Within r2SCAN, BaS2 (C2/c, #15) is found to have an energy of formation of -1.7 eV/atom.
Sn16MoGe15Si31As (P1, #1) was studied in r2SCAN, where its energy of formation equals 0.1 eV/atom.